self-consistent phonons (a learned potential corrected by r2SCAN, on DFT's structure as the potential relaxed it when warm) predicts that rhombohedral Sr₄N₂HBr [R3̄m] has a V(300 K) from SCPH with an ML potential corrected to r²SCAN of 22.56 Å³/atom and a degree of anharmonicity at room temperature (SCPH, machine-learned potential corrected to r2SCAN) of 0.26.